ωB97M-V/SMD//B3LYP-D4 with no outer waters run on aqueous conversion of [Mo(OH)5(H2O)]⁻ (distorted octahedral, triplet) to [Mo(OH)5]⁻ (trigonal bipyramidal, triplet), H₂O(l) used to balance the equation (remark: not checked against measurements) finished: ΔG°(25 °C) = -12.1 kJ mol⁻¹
ωB97M-V/SMD//B3LYP-D4 with 12 explicit outer waters and a learned potential's vibrations run on aqueous conversion of [ZnI(H2O)5]⁺ (octahedral, singlet) to [ZnI(H2O)4]⁺ (square pyramidal, singlet), H₂O(l) used to balance the equation (remark: not checked against measurements; unsure by about 10 kJ/mol) finished: ΔG°(25 °C) = 8.0 kJ mol⁻¹
ωB97M-V/SMD//B3LYP-D4 with 12 explicit outer waters and a learned potential's vibrations run on aqueous conversion of [Co(C5H7O2)(OH)(H2O)3] (octahedral, quartet, ligand bound by 2 carbonyl O) to [Co(C5H7O2)(OH)(H2O)2] (trigonal bipyramidal, quartet, ligand bound by 2 carbonyl O), balanced by liquid water; ligand, in any protonation state: acetylacetonate (remark: not checked against measurements; unsure by about 10 kJ/mol) finished: ΔG°(25 °C) = 20.0 kJ mol⁻¹
ωB97M-V/SMD//B3LYP-D4 with no outer waters run on the aqueous conversion of [FeCl3(H2O)3] (distorted octahedral, sextet) to [FeCl3(H2O)] (tetrahedral, sextet), balanced by liquid water (remark: not checked against measurements) finished: ΔG°(25 °C) = 12.1 kJ mol⁻¹
LC-ωPBE-D3(BJ)/SMD//B3LYP-D4 with no outer waters run on aqueous conversion of [RuO2F(OH)(H2O)] (trigonal bipyramidal, triplet) to [RuO2F(OH)(H2O)] (trigonal bipyramidal, singlet) (remark: not checked against measurements) finished: ΔG°(25 °C) = 16.6 kJ mol⁻¹
ωB97M-V/SMD//B3LYP-D4 with 12 explicit outer waters and a learned potential's vibrations run on aqueous conversion of [RuO2F2(H2O)2] (octahedral, triplet) to [RuOF2(OH)2] (trigonal bipyramidal, singlet), H₂O(l) used to balance the equation (remark: not checked against measurements; unsure by about 10 kJ/mol) finished: ΔG°(25 °C) = 49.0 kJ mol⁻¹
r2SCAN-D4/SMD//B3LYP-D4 with no outer waters run on the aqueous conversion of [Fe(C2H5NO2)(OH)(H2O)4]²⁺ (octahedral, sextet, ligand bound by 1 carboxyl O, protonated at amine N) to [Fe(C2H5NO2)(OH)(H2O)3]²⁺ (octahedral, sextet, ligand bound by 2 carboxyl O, protonated at amine N), balanced by liquid water; ligand, in any protonation state: glycinate (remark: not checked against measurements) finished: ΔG°(25 °C) = 14.4 kJ mol⁻¹
ωB97M-V/SMD//B3LYP-D4 with no outer waters run on aqueous conversion of [SnCl2(H2O)2] (seesaw, singlet) to [SnCl2(H2O)] (trigonal pyramidal, singlet), H₂O(l) used to balance the equation (remark: not checked against measurements) finished: ΔG°(25 °C) = -2.6 kJ mol⁻¹
PBE0-D3(BJ)/SMD//B3LYP-D4 with no outer waters run on aqueous conversion of [Fe(NH3)6]²⁺ (octahedral, quintet) to [Fe(NH3)6]²⁺ (octahedral, singlet) (remark: not checked against measurements) finished: ΔG°(25 °C) = 84.1 kJ mol⁻¹
r2SCAN-D4/SMD//B3LYP-D4 with no outer waters run on aqueous conversion of [Y(OH)2(H2O)5]⁺ (capped octahedral, singlet) to [Y(OH)2(H2O)6]⁺ (dodecahedral, singlet), H₂O(l) used to balance the equation (remark: not checked against measurements) finished: ΔG°(25 °C) = 1.8 kJ mol⁻¹
r2SCAN-D4/SMD//B3LYP-D4 with no outer waters run on the aqueous conversion of [Zr(C3H6NO2)(OH)3(H2O)] (distorted octahedral, singlet, ligand bound by 1 amine N and 1 carboxyl O) to [Zr(C3H6NO2)(OH)3(H2O)2] (pentagonal bipyramidal, singlet, ligand bound by 1 amine N and 1 carboxyl O), balanced by liquid water; ligand, in any protonation state: L-alaninate (remark: not checked against measurements) finished: ΔG°(25 °C) = 22.2 kJ mol⁻¹
ωB97M-V/SMD//B3LYP-D4 with 12 explicit outer waters and a learned potential's vibrations run on aqueous conversion of [Sn(HPO4)(H2O)3] (seesaw, singlet, ligand bound by 1 phosphoryl O, protonated at phosphoryl O) to [Sn(H2PO4)(OH)(H2O)2] (seesaw, singlet, ligand bound by 1 phosphoryl O, protonated at phosphoryl O ×2), balanced by liquid water; ligand, in any protonation state: phosphate (remark: not checked against measurements; unsure by about 10 kJ/mol) finished: ΔG°(25 °C) = 14.0 kJ mol⁻¹
PBE0-D3(BJ)/SMD//B3LYP-D4 with no outer waters run on aqueous conversion of [Zn(C6H4O2)(H2O)4] (octahedral, singlet, ligand bound by 2 phenolic O) to [Zn(C6H5O2)(OH)(H2O)2] (trigonal bipyramidal, singlet, ligand bound by 1 phenolic O and 1 phenolic OH, protonated at coordinated phenolic O), balanced by liquid water; ligand, in any protonation state: catecholate (remark: not checked against measurements) finished: ΔG°(25 °C) = 3.2 kJ mol⁻¹
r2SCAN-D4/SMD//B3LYP-D4 with no outer waters run on aqueous conversion of [Cd(H2O2)(OH)2(H2O)2] (distorted square pyramidal, singlet, ligand bound by 1 OH, protonated at O and coordinated O) to [Cd(HO2)(OH)(H2O)3] (square pyramidal, singlet, ligand bound by 1 O, protonated at O), balanced by liquid water; ligand, in any protonation state: peroxide (remark: not checked against measurements) finished: ΔG°(25 °C) = -1.4 kJ mol⁻¹
PBE0-D3(BJ)/SMD//B3LYP-D4 with no outer waters run on aqueous conversion of [In(CH3N5)(OH)2(H2O)3]⁺ (distorted octahedral, singlet, ligand bound by 1 ring N, protonated at ring N) to [In(CH2N5)(OH)(H2O)4]⁺ (octahedral, singlet, ligand bound by 1 ring N), balanced by liquid water; ligand, in any protonation state: 5-aminotetrazolate (remark: not checked against measurements) finished: ΔG°(25 °C) = 3.6 kJ mol⁻¹
r2SCAN-D4/SMD//B3LYP-D4 with no outer waters run on aqueous conversion of [Zn(C3H5NO2S)(H2O)2] (distorted trigonal bipyramidal, singlet, ligand bound by 1 amine N, 1 carboxyl O and 1 thiol S) to [Zn(C3H5NO2S)(H2O)3] (trigonal bipyramidal, singlet, ligand bound by 1 amine N and 1 thiol S), balanced by liquid water; ligand, in any protonation state: L-cysteinate (remark: not checked against measurements) finished: ΔG°(25 °C) = 6.3 kJ mol⁻¹
ωB97M-V/SMD//B3LYP-D4 with no outer waters run on aqueous conversion of [ReO3(OH)(H2O)] (distorted trigonal bipyramidal, singlet) to [ReO3(OH)] (tetrahedral, singlet), H₂O(l) used to balance the equation (remark: not checked against measurements) finished: ΔG°(25 °C) = -11.8 kJ mol⁻¹
PBE0-D3(BJ)/SMD//B3LYP-D4 with no outer waters run on aqueous conversion of [Pb(NO3)2(H2O)2] (roughly pentagonal pyramidal, singlet, ligand bound by 4 O) to [Pb(NO3)2(H2O)4] (pentagonal pyramidal, singlet, ligand bound by 2 O), balanced by liquid water; ligand, in any protonation state: nitrate (remark: not checked against measurements; a structure keeps a stray imaginary mode) finished: ΔG°(25 °C) = 15.8 kJ mol⁻¹
LC-ωPBE-D3(BJ)/SMD//B3LYP-D4 with no outer waters run on aqueous conversion of [Ce(HO2)2(H2O)5]⁺ (distorted tricapped trigonal prismatic, doublet, ligand bound by 2 O and 2 OH, protonated at coordinated O ×2) to [Ce(HO2)2(H2O)4]⁺ (square antiprismatic, doublet, ligand bound by 2 O and 2 OH, protonated at coordinated O ×2), balanced by liquid water; ligand, in any protonation state: peroxide (remark: not checked against measurements) finished: ΔG°(25 °C) = -13.9 kJ mol⁻¹
LC-ωPBE-D3(BJ)/SMD//B3LYP-D4 with no outer waters run on aqueous conversion of [Hf(C5H7O2)(OH)3(H2O)] (distorted octahedral, singlet, ligand bound by 2 carbonyl O) to [Hf(C5H7O2)(OH)3] (trigonal bipyramidal, singlet, ligand bound by 2 carbonyl O), balanced by liquid water; ligand, in any protonation state: acetylacetonate (remark: not checked against measurements) finished: ΔG°(25 °C) = 18.8 kJ mol⁻¹
ωB97M-V/SMD//B3LYP-D4 with no outer waters run on aqueous conversion of [TaO(OH)3(H2O)2] (distorted octahedral, singlet) to [Ta(OH)5(H2O)] (octahedral, singlet), H₂O(l) used to balance the equation (remark: not checked against measurements) finished: ΔG°(25 °C) = -6.3 kJ mol⁻¹
PBE0-D3(BJ)/SMD//B3LYP-D4 with no outer waters run on aqueous conversion of [PbF(H2O)3]⁺ (distorted seesaw, singlet) to [PbF(H2O)2]⁺ (trigonal pyramidal, singlet), H₂O(l) used to balance the equation (remark: not checked against measurements) finished: ΔG°(25 °C) = -0.8 kJ mol⁻¹
ωB97M-V/SMD//B3LYP-D4 with 12 explicit outer waters and a learned potential's vibrations run on aqueous conversion of [Bi(C3H4N2)(H2O)7]³⁺ (square antiprismatic, singlet, ligand bound by 1 ring N, protonated at ring N) to [Bi(C3H4N2)(H2O)5]³⁺ (pentagonal pyramidal, singlet, ligand bound by 1 ring N, protonated at ring N), balanced by liquid water; ligand, in any protonation state: imidazole (remark: not checked against measurements; unsure by about 10 kJ/mol) finished: ΔG°(25 °C) = 24.0 kJ mol⁻¹
ωB97M-V/SMD//B3LYP-D4 with 12 explicit outer waters and a learned potential's vibrations run on aqueous conversion of [Cu(C6H4O2)(H2O)2] (square planar, doublet, ligand bound by 2 phenolic O) to [Cu(C6H4O2)(H2O)] (T-shaped, doublet, ligand bound by 2 phenolic O), balanced by liquid water; ligand, in any protonation state: catecholate (remark: not checked against measurements; unsure by about 10 kJ/mol; a ligand is largely a radical, so the oxidation state is only formal) finished: ΔG°(25 °C) = 40.0 kJ mol⁻¹